DFT results

Cs4KAu5 (space group P4/mmm)
functional: WC
hole mass (harmonic mean over directions): 0.123 m_e
shear modulus (Hill average): 9.78 GPa
elastic constant C11: 21.70 GPa
elastic constant C33: 26.56 GPa
Poisson's ratio (Hill average): 0.259

monoclinic InNbO4(110) surface (space group C2/m, #12), 11.1 Å film
functional: r²SCAN+rVV10
ionization energy: 7.25 eV

triclinic Ti2Al5 (space group P-1, #2), neutral Al-on-Ti antisite, 28-atom cell
functional: rev-vdW-DF2
density of states within about 0.4 eV of the Fermi level: 0.584 states/eV per atom

SnGeSi2O8 (space group P2), neutral O vacancy (site 1 of 4), 24-atom cell, from the pure elements
functional: GGA-PBEsol
formation energy: 4.54 eV

Zr2AuGe2 (space group P4/mbm)
functional: HISS
calculated band gap: 0.00 eV

Ca6IrAg5 (space group C2/m), Cd substituting for Ag (next to 8 Ca), 1 in 15
functional: mBEEF
remark: doubtful: it includes the strain energy of another functional's geometry
substitution energy: 0.15 eV

wurtz-stannite Ag2CdSnS4
functional: HSE
calculated widest gap near the Fermi level: 1.435 eV
calculated gap between filled and empty levels: 1.435 eV

tetragonal CsCoC4O4 (space group I-4, #82), N-for-O substitution, 1 in 16
functional: DFT-LDA
calculated widest gap near the Fermi level: 2.906 eV
calculated gap between filled and empty levels: 0.468 eV